First-principles data

With B2GP-PLYP-D3(BJ)//ωB97X-D3(BJ), we obtain for the gas-phase dissociative electron attachment e⁻ + aniline → Ph + NH2⁻ (remark: not checked against measurements) a thermodynamic energy threshold E_thr at 0 K of 3.76 eV.